First-principles data

formula, space group, functional, remark, transverse speed of sound in a polycrystal [km/s], elastic Debye temperature [K]
Ga4SeSTe4, Cm, DFT-r2SCAN, -, 1.893, 201.4
Al3GaS2Se4, P1, DFT-r2SCAN, -, 2.482, 282.4
Mo4CrW3Mn4Al4, P-43m, SevenNet-0 (machine-learned potential), not the ground state, 2.161, 299.7
Mn-Co-Ni-Al compound MnCo3Ni4Al8, I4/mmm, DFT-r2SCAN, doubtful, 3.902, 565.4
Ir-Co-Al compound Ir4CoAl5, P4/mmm, DFT-r2SCAN, -, 3.297, 463.8
Zr3Ti5Si4, Pm, PET-OMat-S (machine-learned potential), -, 4.137, 528.9
BaPbTaNbO6, I4/mmm, MACE-MPA-0 (machine-learned potential), -, 2.647, 366.4
Ba-Ir-Al-In compound Ba2Ir2Al7In, P2/m, DFT-PBEsol, -, 2.368, 281.8
iron ruthenium phosphide Fe3RuP4, C2, PET-OMat-S (machine-learned potential), -, 2.879, 419.6
Fe4AsPO11, P1, SevenNet-l3i5 (machine-learned potential), not the ground state, 3.583, 527.1
Pd-Co-Cu-In compound Pd2CoCuIn8, I4/mmm, PET-OMat-S (machine-learned potential), -, 1.703, 204.7
Ba2MnCrP4O14, P1, SevenNet-0 (machine-learned potential), -, 2.259, 312.9
Al4SnSiSe2, I-4, WC, -, 2.815, 318.1
SrCaB4C4, I422, PET-OMat-S (machine-learned potential), -, 5.160, 755.3
Ti2TaSi4Ge2, C2, DFT-r2SCAN, -, 4.459, 596.6
Ca2La2Pd2CuAg, Cm, PET-OMat-S (machine-learned potential), -, 1.714, 194.2
MnFeCo3NiPd2, C2/m, MACE-MPA-0 (machine-learned potential), -, 2.959, 422.1
Zr-Rh-Al-Ga compound Zr2Rh12AlGa, I4/mmm, PET-OMAD-S (machine-learned potential), -, 2.993, 411.2
YTaN2O, Pmc21, HSE12+SOC, -, 3.070, 436.5
hafnium tin sulfide HfSnS4, Imma, PET-MAD-S 1.6 (machine-learned potential), -, 2.350, 271.1
Sc-Ir-Co compound Sc3Ir2Co, P-3m1, DFT-r2SCAN, -, 2.731, 357.5
U2SbN2, I4/mmm, DFT-PBEsol, -, 2.143, 273.6
lanthanum silver gold silicide La2AgAuSi2, C2/m, DFT-PBEsol, -, 2.371, 278.4
Ti3Au3Zn3AlGa2, P-1, DFT-r2SCAN, -, 2.519, 335.1